At the PBEsol ΔSCF on r2SCAN+rVV10 geometries level, dimerized Si(100) (2×1) with a monolayer of F, one on each dimer atom shows a vacuum-referenced Si 2p3/2 XPS binding energy of the interior component at a depth of roughly 6 Å (calibrated to a single measured peak) of 105.63 eV.